DFT results

bare TiN(100), Si atom (in C3H10NSi; bonded to N and 3 C) of the adsorbed product of the step SiMe3(NHSiMe3) → SiMe3* + NHSiMe3*, coverage 0.86 per nm² | r2SCAN ΔSCF on r2SCAN+rVV10 geometries (remark: not checked against measurements; the program warned about the relaxation's electronic state; the product may have lower forms) | initial-state part of the Si 2p3/2 shift (relative to Si bonded to N and 3 C in gaseous SiMe3(NHSiMe3), after adding the adsorbate-free surface's work function): -0.27 eV
hydroxylated hexagonal La2O3(0001), with 10.0 OH per nm², Si atom (in Cl3Si; bonded to 3 Cl, and to O of the surface) of reacted SiCl4 (split into Cl3Si (on O) and Cl (on La)), coverage 0.83 per nm² | r2SCAN ΔSCF on r2SCAN+rVV10 geometries (remark: not checked against measurements; one of several forms of this termination; the surface is metastable, as it has a lower form; other products may be lower) | Si 2p3/2 binding-energy shift excluding final-state relaxation, relative to Si coordinated to 4 Cl in gaseous SiCl$_{4}$: -2.55 eV
(101) face of alpha-cristobalite SiO$_{2}$ carrying 4.9 hydroxyls per square nanometre as single silanols, Si atom (in C6H18ClSb2Si2; bonded to 3 C and Sb; one of 2 alike) of the adsorbed product of the step O-SbCl2* + Sb(SiMe3)3 → O-SbCl(Sb(SiMe3)2)* + SiMe3Cl (earlier: SbCl3 binds at O-H and loses Cl as HCl), coverage 0.61 per nm² | r2SCAN ΔSCF on r2SCAN+rVV10 geometries (remark: not checked against measurements; the product may have lower forms) | initial-state part of the Si 2p3/2 shift (relative to Si bonded to 3 C and Sb in gaseous Sb(SiMe3)3): 0.62 eV